Computed values

- InGaZnO4 [P2/m], vacancy of O next to interstitial H, Ga and Zn ordered in rows, charge +1, on the O site with 2 Ga at 1.88 to 2.15 Å and 2 Zn at 1.97 Å, atom: Zn with 4 O at 1.96 to 2.20 Å, 2.0 Å from the defect: r²SCAN ΔSCF (remark: such values missed their lab check, which had only other elements) ΔBE(Zn 2p) vs. defect-free bulk 0.86 eV, initial-state contribution to the Zn 2p core-level shift relative to the perfect crystal 1.13 eV, final-state relaxation contribution to the Zn 2p BE shift from the perfect-lattice value -0.27 eV
- amorphous Al2O3 on an amorphous InGaZnO4 substrate, Zn atom (bonded to 4 O at 1.91 to 2.21 Å; 3.9 Å from the defect's centre; 1.8 Å into the amorphous InGaZnO4 from the interface) at an O vacancy with added 2 H (charge +4; 1.8 Å into the amorphous InGaZnO4 from the interface) in a stack: r²SCAN ΔSCF on HSE06 geometries (remark: atoms' shifts narrowly missed their lab check; one small model of the interface; includes a wider rearrangement of the stack; atoms move off their sites; the passivant doesn't stay bonded at the defect; the defect has rebonded away from its first site) Zn 2p core-electron binding energy shift (ΔCEBE), zeroed at the interior average of the amorphous InGaZnO4 film without the defect 1.14 eV
- amorphous ternary oxide containing gallium and zinc in a mole ratio of 1 to 5, Zn atom (neighbours O at 1.96, 1.99 and 2.02 Å; H at 1.70 Å; nearest metal Zn at 2.80 Å; 1.7 Å from the defect) at interstitial H (charge -1; as H on metal; nearest metals Zn at 1.7 Å, Zn at 1.8 Å, Zn at 2.6 Å, Zn at 3.3 Å and Zn at 3.3 Å): LAK ΔSCF on r²SCAN geometries (remark: not checked against measurements; a learned potential made the glass; usually not the lowest form at this charge; without the cell's charged background, about 0.2 eV higher per unit of positive charge) ΔE_B(Zn 2p) with respect to the pristine-film Zn average 0.14 eV
- amorphous multicomponent oxide with In, Ga and Zn cations in a mole ratio of 1:3:2, metal atom (of those within 4 Å) whose 1s level changes most at an O vacancy (charge +2): r²SCAN ΔSCF (remark: not checked against measurements; a learned potential made the glass; without the cell's charged background, about 0.2 eV higher per unit of positive charge; most sites include a lasting rearrangement of the glass) Zn 2p XPS binding-energy shift from the element's average in the defect-free film (mean over 9 Zn-occupied sites) 0.30 eV, ΔE_B(Zn 2p) relative to the Zn average in the defect-free film (minimum of 9 Zn sites) -0.57 eV, E_b(Zn 2p, highest of 9 Zn sites) − E_b(Zn 2p, defect-free film mean) 1.22 eV, mean Zn 2p core-level binding-energy shift over the 3 sites bonded to 3 O (relative to the Zn mean in the defect-free film) 0.83 eV, mean Zn 2p core-level binding-energy shift over the 4 sites bonded to 4 O (relative to the Zn mean in the defect-free film) -0.13 eV
- amorphous multicomponent oxide with In, Ga and Zn cations in a mole ratio of 2:1:2, Zn atom (with a share of the trapped electrons; neighbours O at 1.96, 1.99 and 2.30 Å; nearest metal Zn at 2.42 Å; 3.77 Å from the defect) at interstitial H (charge -1; as a hydroxyl; nearest metals Zn at 2.6 Å, In at 2.7 Å, In at 2.7 Å, In at 2.8 Å and Zn at 3.0 Å): r²SCAN ΔSCF (remark: not checked against measurements; a learned potential made the glass; metals trap two of the electrons, and in HSE06 such forms are almost never as stable as charge +1; includes a lasting rearrangement of the glass; without the cell's charged background, about 0.2 eV higher per unit of positive charge) ΔE_B(Zn 2p) with respect to the pristine-film Zn average 0.27 eV
- amorphous Al2O3 on an amorphous InGa3Zn2O8 substrate, Zn atom (bonded to 3 O at 1.92 to 2.12 Å and 1 Cl at 2.36 Å; bonded to the added Cl; 0.2 Å into the amorphous InGa3Zn2O8 from the interface) at an O vacancy with added Cl (charge +1; 0.8 Å into the amorphous InGa3Zn2O8 from the interface) in a stack: HSE06 ΔSCF (remark: atoms' shifts narrowly missed their lab check; one small model of the interface) Zn 2p core-electron binding energy shift (ΔCEBE), zeroed at the interior average of the amorphous InGa3Zn2O8 film without the defect 1.30 eV
- wurtzite zinc monoxide [#186], nearest-neighbor F_O–S_O pair, charge +1, atom: Zn with 2 O at 1.91 Å, 1 F at 2.17 Å and 1 S at 2.22 Å, 2.2 Å from the defect: r²SCAN ΔSCF (remark: such values missed their lab check, which had only other elements) ΔBE(Zn 2p) vs. defect-free bulk 1.09 eV, initial-state contribution to the Zn 2p core-level shift relative to the perfect crystal 1.37 eV, final-state relaxation contribution to the Zn 2p BE shift from the perfect-lattice value -0.28 eV
- amorphous In-Ga-Zn oxide (In:Ga:Zn = 1:3:6), Zn atom (with a share of the trapped electrons; neighbours O at 1.99, 2.13 and 2.22 Å; nearest metal Zn at 2.51 Å; 2.69 Å from the defect) at interstitial H (charge -1; as a hydroxyl; nearest metals Zn at 2.5 Å, Zn at 2.6 Å, Zn at 2.7 Å, Ga at 2.8 Å and Ga at 2.8 Å): HSE06 ΔSCF on r²SCAN geometries (remark: not checked against measurements; a learned potential made the glass; metals trap two of the electrons, and in HSE06 such forms are almost never as stable as charge +1; without the cell's charged background, about 0.2 eV higher per unit of positive charge) ΔE_B(Zn 2p) with respect to the pristine-film Zn average 0.41 eV
- amorphous multicomponent oxide with In, Ga and Zn cations in a mole ratio of 4:2:3, Zn atom (neighbours O at 1.92, 1.98, 2.13 and 2.29 Å; H at 1.69 Å; nearest metal Ga at 2.99 Å; 1.69 Å from the defect) at interstitial H (charge -1; as H on metal; nearest metals Zn at 1.7 Å, In at 2.0 Å, Ga at 2.5 Å, Zn at 3.0 Å and In at 3.1 Å): HSE06 ΔSCF on r²SCAN geometries (remark: not checked against measurements; a learned potential made the glass; usually not the lowest form at this charge; includes a lasting rearrangement of the glass; without the cell's charged background, about 0.2 eV higher per unit of positive charge) ΔE_B(Zn 2p) with respect to the pristine-film Zn average -0.07 eV
- amorphous multicomponent oxide with In, Ga and Zn cations in a mole ratio of 5:1:6, Zn atom (with a share of the trapped electrons; neighbours O at 1.97, 2.04 and 2.05 Å; nearest metal In at 2.73 Å; 5.01 Å from the defect) at interstitial H (charge -1; as a hydroxyl; nearest metals Zn at 2.3 Å, In at 2.6 Å, In at 2.8 Å, Zn at 2.9 Å and In at 2.9 Å): LAK ΔSCF on r²SCAN geometries (remark: not checked against measurements; a learned potential made the glass; it may ionize in a larger cell; metals trap two of the electrons, and in HSE06 such forms are almost never as stable as charge +1; without the cell's charged background, about 0.2 eV higher per unit of positive charge) ΔE_B(Zn 2p) with respect to the pristine-film Zn average -0.35 eV
- amorphous multicomponent oxide with In, Ga and Zn cations in a mole ratio of 2:2:1, Zn atom (neighbours O at 2.02, 2.15, 2.18, 2.19 and 2.29 Å; H at 1.76 Å; nearest metal Ga at 3.05 Å; 1.76 Å from the defect) at interstitial H (charge -1; as H on metal; nearest metals Zn at 1.8 Å, In at 1.8 Å, Ga at 2.5 Å, Ga at 3.1 Å and In at 3.2 Å): r²SCAN ΔSCF (remark: not checked against measurements; a learned potential made the glass; usually not the lowest form at this charge; without the cell's charged background, about 0.2 eV higher per unit of positive charge) ΔE_B(Zn 2p) with respect to the pristine-film Zn average -0.25 eV
- amorphous ternary oxide containing indium and zinc in a mole ratio of 1 to 3, Zn atom (neighbours O at 2.00, 2.02, 2.12 and 2.39 Å; H at 1.62 Å; nearest metal Zn at 2.81 Å; 1.62 Å from the defect) at an O vacancy holding two H (charge 0; as two H on metals; the missing O was bonded to 1 In and 3 Zn; nearest metals Zn at 2.1 Å, Zn at 2.1 Å, Zn at 2.3 Å, In at 2.3 Å and Zn at 3.2 Å): HSE06 ΔSCF on r²SCAN geometries (remark: not checked against measurements; a learned potential made the glass) ΔE_B(Zn 2p) with respect to the pristine-film Zn average 0.33 eV
- amorphous ternary oxide containing indium and zinc in a mole ratio of 5 to 1, Zn atom (neighbours O at 1.93, 1.94, 2.02 and 2.04 Å; nearest metal In at 3.08 Å), pristine, quenched model 1: HSE06 ΔSCF on r²SCAN geometries (remark: not checked against measurements; a learned potential made the glass) ΔE_B(Zn 2p) with respect to the pristine-film Zn average 0.16 eV
- amorphous In-Ga-Zn oxide (In:Ga:Zn = 3:1:2), metal atom (of those within 4 Å) whose 1s level changes most at interstitial H (charge +1): LAK ΔSCF on r²SCAN geometries (remark: not checked against measurements; a learned potential made the glass; without the cell's charged background, about 0.2 eV higher per unit of positive charge; some sites include a lasting rearrangement of the glass) Zn 2p XPS binding-energy shift from the element's average in the defect-free film (mean over 6 Zn-occupied sites) 0.18 eV, ΔE_B(Zn 2p) relative to the Zn average in the defect-free film (minimum of 6 Zn sites) -0.53 eV, E_b(Zn 2p, highest of 6 Zn sites) − E_b(Zn 2p, defect-free film mean) 0.53 eV
- amorphous multicomponent oxide with In, Ga and Zn cations in a mole ratio of 1:1:2, Zn atom (neighbours O at 1.95, 2.00 and 2.03 Å; H at 1.69 Å; nearest metal In at 2.85 Å; 1.69 Å from the defect) at interstitial H (charge -1; as H on metal; nearest metals Zn at 1.7 Å, In at 1.9 Å, Ga at 2.9 Å, Zn at 3.4 Å and Zn at 3.5 Å): HSE06 ΔSCF on r²SCAN geometries (remark: not checked against measurements; a learned potential made the glass; usually not the lowest form at this charge; without the cell's charged background, about 0.2 eV higher per unit of positive charge) ΔE_B(Zn 2p) with respect to the pristine-film Zn average 0.41 eV
- amorphous In-Ga-Zn oxide (In:Ga:Zn = 5:1:3), Zn atom (neighbours O at 1.92, 1.95 and 1.98 Å; H at 1.74 Å; nearest metal In at 3.21 Å; 1.74 Å from the defect) at an O vacancy holding two H (charge 0; as two H on metals; the missing O was bonded to 3 In and 1 Zn; nearest metals In at 2.0 Å, In at 2.5 Å, Zn at 2.5 Å, In at 2.7 Å and In at 2.8 Å): HSE06 ΔSCF on r²SCAN geometries (remark: not checked against measurements; a learned potential made the glass; includes a lasting rearrangement of the glass) ΔE_B(Zn 2p) with respect to the pristine-film Zn average -0.03 eV
- amorphous HfO2 on amorphous InGaZn4O7, Zn atom (bonded to 4 O at 1.90 to 2.04 Å; 2.5 Å from the defect's centre; 2.0 Å into the amorphous InGaZn4O7 from the interface) at an O vacancy with added 2 H (charge +2; 0.1 Å into the amorphous InGaZn4O7 from the interface) in a stack: r²SCAN ΔSCF on HSE06 geometries (remark: atoms' shifts narrowly missed their lab check; one small model of the interface; includes a wider rearrangement of the stack) Zn 2p core-level shift (CLS) referenced to the same atom in the defect-free cell 0.42 eV
- amorphous multicomponent oxide with In, Ga and Zn cations in a mole ratio of 1:1:4, Zn atom (neighbours O at 1.92, 1.99, 2.06 and 2.16 Å; nearest metal Ga at 2.88 Å; 2.24 Å from the defect) at an O vacancy (charge +2; the missing O was bonded to 1 Ga and 3 Zn; nearest metals Zn at 2.2 Å, Zn at 2.4 Å, Ga at 2.4 Å, Zn at 2.6 Å and Ga at 3.1 Å): HSE06 ΔSCF on r²SCAN geometries (remark: not checked against measurements; a learned potential made the glass; without the cell's charged background, about 0.2 eV higher per unit of positive charge) ΔE_B(Zn 2p) with respect to the pristine-film Zn average 0.74 eV
- amorphous ternary oxide containing indium and zinc in a mole ratio of 1 to 1, Zn atom (neighbours O at 1.98, 1.98, 2.00 and 2.04 Å; nearest metal Zn at 2.85 Å), pristine, quenched model 3: LAK ΔSCF on r²SCAN geometries (remark: not checked against measurements; a learned potential made the glass) ΔE_B(Zn 2p) with respect to the pristine-film Zn average -0.03 eV
- amorphous ternary oxide containing gallium and zinc in a mole ratio of 1 to 2, Zn atom (with a share of the trapped electrons; neighbours O at 1.95, 1.98 and 1.98 Å; nearest metal Zn at 2.59 Å; 2.32 Å from the defect) at interstitial H (charge -1; as a hydroxyl; nearest metals Zn at 2.3 Å, Zn at 2.4 Å, Ga at 2.6 Å, Ga at 2.6 Å and Ga at 2.9 Å): LAK ΔSCF on r²SCAN geometries (remark: not checked against measurements; a learned potential made the glass; metals trap two of the electrons, and in HSE06 such forms are almost never as stable as charge +1; without the cell's charged background, about 0.2 eV higher per unit of positive charge) ΔE_B(Zn 2p) with respect to the pristine-film Zn average 0.21 eV
- amorphous In-Ga-Zn oxide (In:Ga:Zn = 3:1:1), Zn atom (neighbours O at 2.04, 2.08, 2.11 and 2.13 Å; H at 1.67 Å; nearest metal Zn at 2.92 Å; 1.67 Å from the defect) at interstitial H (charge -1; as H on metal; nearest metals Zn at 1.7 Å, In at 1.9 Å, In at 3.0 Å, In at 3.3 Å and Ga at 3.4 Å): HSE06 ΔSCF on r²SCAN geometries (remark: not checked against measurements; a learned potential made the glass; usually not the lowest form at this charge; without the cell's charged background, about 0.2 eV higher per unit of positive charge) ΔE_B(Zn 2p) with respect to the pristine-film Zn average 0.36 eV
- amorphous ternary oxide containing indium and zinc in a mole ratio of 1 to 5, Zn atom (neighbours O at 1.94, 1.94 and 1.95 Å; H at 1.64 Å; nearest metal Zn at 2.97 Å; 1.64 Å from the defect) at interstitial H (charge -1; as H on metal; nearest metals Zn at 1.6 Å, Zn at 1.7 Å, Zn at 2.4 Å, Zn at 2.6 Å and Zn at 3.1 Å): HSE06 ΔSCF on r²SCAN geometries (remark: not checked against measurements; a learned potential made the glass; usually not the lowest form at this charge; without the cell's charged background, about 0.2 eV higher per unit of positive charge) ΔE_B(Zn 2p) with respect to the pristine-film Zn average 0.05 eV